Computed values

formula  symmetry  case  theory  cell volume per atom [A^3/atom]
Bi₃TeSe₆  No. 11  -  r2SCAN+rVV10  30.3
CaₓSr₁₋ₓSnO₃ (x = 0.75)  No. 62  chemically disordered alloy  r2SCAN  12.6